DFT results

At the optB88-vdW//rev-vdW-DF2 level, the reaction cyclo[C(CH2CH3)(O)CHCHCHCHCH]* → PhEt* + O* on Mo(321) (PhEt: ethylbenzene) (remark: not checked against measurements) shows a reaction energy at infinite separation of the adsorbed species of -1.50 eV. According to RPBE//rev-vdW-DF2, the reaction CH3C(CH3)OH* → CH3C(CH2)OH* + H* on Rh(111) (remark: not checked against measurements) has a reaction energy at infinite separation of the adsorbed species of -0.10 eV. At the rev-vdW-DF2 level, Al(CH₃)* → Al* + CH₃* on Ru(101̄5) (remark: this method puts whole depositions too far uphill) shows a reaction energy at infinite separation of the adsorbed species of -0.36 eV. At the rev-vdW-DF2//r2SCAN+rVV10 level, the reaction HBpin → B(pin)* + H* (HBpin = pinacolborane) on bare (110) face of tungsten (cell footprint 1.13 nm²) (remark: not checked against measurements) shows a reaction energy from the separated reactants to the adsorbed products of -2.02 eV.